compound & symmetry & system & functional & result \\
\hline
monoclinic Bi$_{3}$SbV$_{4}$O$_{16}$ & P2, No. 3 & -1.6% biaxial strain parallel to (100) & revM06 & computed energy gap 4.83 eV \\
tetragonal Cu$_{5}$In$_{4}$ & I4/mmm, No. 139 & - & PET-MAD-S 1.6 (machine-learned potential) & formation energy from the elements 0.07 eV per atom \\